When the (100) facet of CaCuGe2 [Cmcm] is calculated with r2SCAN meta-GGA, the E_surf is 0.9 J m-2.

When the (001) facet of CaGa2O4 [P21] is calculated with r2SCAN+rVV10, the E_surf is 1.3 J m-2.